Computed values

NiPd3GeSi3 [Pm]; LDA (remark: doubtful: it includes the strain energy of another functional's geometry); formation energy: -0.56 eV per atom
magnesium tin nitride (11-20) surface [No. 156], 5.1 Å slab; PBEsol; ionization potential (IP): 5.18 eV
Zn3SnO4 [No. 8]; LAK (remark: doubtful: it includes the strain energy of another functional's geometry); formation energy: -1.58 eV per atom
MgNa2Se2 [No. 72], As_Se, 1/12 substitution; r2SCAN; lattice constant a: 6.992 Å; unit-cell parameter b: 11.51 Å; unit cell dimension c: 6.287 Å; ⟨d⟩ from the doped site to its 7 NNs: 2.967 Å; per-atom volume change ΔV/V_0: 0.387 %
WMoSi4 [Cmmm], (010) surface, 3.9 Å film; PBEsol; calculated energy band gap: 0.00 eV
Al6Co [No. 139], Au_Co, 1/5 substitution; LDA; mean density of states in a window of roughly ±0.4 eV centred on E_F: 0.436 states/eV per atom
VTaTe4Se4 [No. 3]; PET-OMat-S (machine-learned potential); polycrystalline shear modulus in the Voigt-Reuss-Hill approximation: 23.41 GPa; E_VRH: 58.92 GPa; ω_max(Γ) of the simulation cell: 263.8 1/cm; alloy formation enthalpy from the P422 parent compounds TaVTe8 and TaVSe8: -17.56 meV atom⁻¹
Sn2S3Se [No. 8], sheet, thickness of 2 layers; r2SCAN+rVV10 (remark: doubtful); electron band mass: 0.37 m_e
zinc-blende CdS [F-43m], neutral Cd vacancy, 32-atom cell; PBEsol (remark: doubtful: the moment doesn't fit the electron count, so bands are partly filled on this k-mesh); total spin moment per cell: 0.609 Bohr magnetons; highest spin magnetic moment among all atomic sites: 0.052 Bohr magnetons
SnSi2N4 (010) surface [No. 11], 4.6 Å slab; r2SCAN; electron affinity: 5.63 eV
GaInO3 (0001) surface [No. 148], 4.7 Å slab; LDA (remark: doubtful: it includes the strain energy of another functional's geometry); surface energy per unit area: 1.45 J m-2
ZnInAlO4 [R3m], (11-20) surface, 8.2 Å film; WC (remark: doubtful: it includes the strain energy of another functional's geometry); surface energy per unit area: 1.36 J m-2
CdHg2Pr [No. 225], Al_Hg, Al doping level: 12.5%; PBEsol (remark: not the ground state); lattice constant a: 7.174 Å; ⟨d⟩ from the doped site to its 8 NNs: 3.073 Å; per-atom volume change ΔV/V_0: -1.161 %
wurtzite gallium mononitride [No. 186], Ta_Ga, biaxial ε_∥ = +0.75% on (0001), doping level 1/18; PBE; ΔE_sub: 2.16 eV
antifluorite dirubidium sulfide (111) surface, 18.1 Å slab; r2SCAN; electron affinity: 0.76 eV
CuBa2O2Cl [No. 166], Va_Cu×, 24-site supercell; PBE; calculated maximum gap around the Fermi energy: 2.595 eV; calculated highest occupied to lowest unoccupied eigenvalue gap: 0.000 eV
AgAs2 [Pnnm], (001) surface, 6.8 Å film; PBE; surface energy per unit area: 0.58 J m-2
Al5Sb4Bi [No. 119], Bi_i×, 50-site supercell; PBE; calculated highest occupied to lowest unoccupied eigenvalue gap: 0.000 eV
Sb4SeTe5 [Cm], Si substituting for Sb (site 3 of 4), 12.5% Si; r2SCAN; lattice constant a: 21.32 Å; unit-cell parameter b: 4.213 Å; unit cell dimension c: 7.272 Å; ⟨d⟩ from the doped site to its 6 NNs: 2.983 Å; per-atom volume change ΔV/V_0: -2.385 %
W3SeS5, sheet; PBEsol; formation energy: -0.86 eV per atom
Ce2ZrO6 [P-3m1]; PBEsol; calculated direct band gap: 1.879 eV
chromium monoarsenide (100) surface [No. 62], 5.6 Å slab; PBEsol (remark: doubtful: the cells may differ in a second way, such as a distortion that only some of them made, so their differences needn't come from the stated change); average nearest-neighbor distance: 2.393 Å; slab thickness between the outermost nuclei: 5.937 Å; min. internuclear distance: 2.356 Å
Ru2RhPt [P3m1]; revPBE; mean density of states in a window of roughly ±0.4 eV centred on E_F: 1.202 states/eV per atom
GaAlIn3Y3N8 [No. 8]; LDA (remark: doubtful: the cell and its end members may not have kept one structure); alloy formation enthalpy from the Cm parent compounds Y3In3Al2N8 and Y3In3Ga2N8: -2.180 meV atom⁻¹